{"formula": "WSi2O6", "sg": "C2/c", "xc": "r2SCAN+U", "electron band mass [mₑ]": 15.00}
{"formula": "SiSe", "sg": "Cmc2_1", "xc": "r2SCAN+rVV10 shifted to the HSE06 gap", "n (E ∥ a, λ = 589 nm)": 3.02, "b-axis refractive index at 589 nm": 2.90, "index of refraction along c at a wavelength of 589 nm": 2.38}
{"formula": "Na6VH8", "sg": "Fm-3m", "xc": "r2SCAN", "formation enthalpy [eV/atom]": -0.29}
{"formula": "Ba4WN4Cl2", "sg": "P2_1/m", "xc": "r2SCAN+rVV10 shifted to the HSE06 gap", "lowest photon energy with direct absorption coefficient α_dir ≥ 1 μm⁻¹ [eV]": 3.66, "theoretical energy difference ΔE (absorption onset minus band gap) [eV]": 0.35, "lowest photon energy with direct absorption coefficient α_dir ≥ 10 μm⁻¹ [eV]": 4.04, "linear absorption coefficient (direct transitions, 589 nm) [per μm]": 0.00, "ideal solar cell efficiency η (thickness L = 0.5 μm, direct absorption) [%]": 0.7}